DFT results

CHf₂N₅Nb₄ (space group P3m1)
functional: PET-MAD-S 1.6 (machine-learned potential)
volume per atom: 11.2 Å3/atom

HfNb₃P₄ (hafnium niobium phosphide) (space group Pm3̄m)
functional: r2SCAN meta-GGA
crystal density: 7.240 g/cc
average nearest-neighbour interatomic distance: 2.554 Å
cell parameter a: 5.108 Å
average Nb-site bond length (6 nearest neighbors): 2.554 Å

ZrSi2C3 (space group Imm2)
functional: DFT (PBEsol)
remark: without LO-TO splitting
ω_max(Γ): 789 cm⁻¹

TiTaSi (space group P4/nmm)
functional: PBEsol+DMFT
largest paramagnetic-state d-shell local moment at long times: 0.118 μ_B
max. instantaneous d moment: 1.628 μ_B
quasiparticle mass renormalization: 1.119

ordered Mg₀.₇₅Zn₀.₂₅ZrBi (space group I4mm)
functional: HSE06 hybrid DFT
heat of formation: -0.43 eV atom⁻¹

Se₂Te (space group C2)
functional: optPBE-vdW
remark: doubtful: it relaxed to a cell whose proportions differ from the given one's by over 8%
wavenumber of the lowest-lying optical phonon at the Brillouin zone centre (negative if imaginary): 99.07 cm⁻¹

SbSeO (space group I4/mmm)
functional: rMGGAC
computed smallest direct gap: 0.528 eV

Hf4N3 (space group I4/mmm)
functional: r2SCAN meta-GGA
volume per atom: 13.2 Å3/atom

CdSe (space group Fm-3m), +2.4% biaxial strain in the (110) plane
functional: r2SCAN meta-GGA
mean density of states in a window of roughly ±0.2 eV centred on EF: 0.114 states/eV per atom
strain-induced change in total energy: 9.462 meV/atom
mean in-plane stress σ∥ (positive = tensile): 2.676 GPa

Zn4SSe2Te (space group Pmm2)
functional: DFT-LDA
heat of formation: -0.62 eV atom⁻¹

Sc₂InY₂N₅ (scandium indium yttrium nitride) (space group C2/m)
functional: r2SCAN meta-GGA
hole eff. mass (directional harmonic avg.): 0.604 m_0

In₂Se₅ (indium selenide) (space group I4/m)
functional: HLE16
direction-averaged optical dielectric constant: 7.842
isotropically averaged refractive index n(λ → ∞): 2.800

intermetallic Fe₂Co₃Mn (space group P4mm)
functional: SevenNet-0 (machine-learned potential)
VRH shear modulus G: 97.54 GPa
polycrystalline Young's modulus (Hill): 244.1 GPa
single-crystal elastic constant C11: 339.3 GPa
single-crystal elastic constant C12: 59.41 GPa
single-crystal elastic constant C13: 128.1 GPa
single-crystal elastic constant C33: 189.0 GPa

GeHfO₈Sn₂ (space group Imm2)
functional: DFT (PBEsol)
wavenumber of the lowest-lying optical phonon at the Brillouin zone centre (negative if imaginary): 58.39 cm⁻¹
direction-averaged optical dielectric constant: 4.691
Tr(κL)/3 at room temperature: 15.80 W/(m·K)
orientation-averaged phonon thermal conductivity at room temperature for isotopically pure material: 16.11 W/(m·K)
isotropically averaged refractive index n(λ → ∞): 2.166

CuVO3 (space group Cmcm)
functional: DFT (PBEsol)
remark: without LO-TO splitting
ω_max(Γ): 985 cm⁻¹

PbAgBi (space group P63mc)
functional: EV93
mean density of states in a window of roughly ±0.2 eV centred on EF: 0.285 states/eV per atom

Zr₂PtS₆ (zirconium platinum sulfide) (space group P3̄m1), +3% uniaxial strain along [1-100], other dimensions held
functional: r²SCAN+D3(BJ)
remark: without LO-TO splitting
ω_max(Γ): 352 cm⁻¹

Y4N3 (space group Pm-3m)
functional: r2SCAN meta-GGA
volume per atom: 16.8 Å3/atom

intermetallic Ti₅MoCo₄ (space group P4/mmm), -0.75% biaxial strain in the (110) plane
functional: r2SCAN meta-GGA
computed band gap: 0.00 eV

Tl3Ga3S3Te2Se (space group P31m)
functional: r²SCAN+D3(BJ)
remark: without LO-TO splitting
ω_max(Γ): 265 cm⁻¹

MgH4O2Br2 (space group C2/m)
functional: AFQMC
cohesive energy Ec: 3.494 eV atom⁻¹

ZrIrGe (zirconium iridium germanide) (space group P6̄2m)
functional: MACE-MPA-0 (machine-learned potential)
remark: without LO-TO splitting
ω_max(Γ): 229 cm⁻¹

ordered PbS₀.₇₅Se₀.₂₅ (space group Pmmm)
functional: HISS+SOC
computed band gap: 0.28 eV

intermetallic VNi₂Al₃ (space group P4/mmm)
functional: r2SCAN meta-GGA
mean density of states in a window of roughly ±0.2 eV centred on EF: 0.426 states/eV per atom
direction-averaged ωp: 4.282 eV
basal-plane Drude plasma energy ħω_p: 4.115 eV
c-axis Drude plasma frequency: 4.598 eV
product of resistivity and electron mean free path, averaged over directions: 13.33 10⁻¹⁶ Ω m²
(ρλ)_ab: 13.92 10⁻¹⁶ Ω m²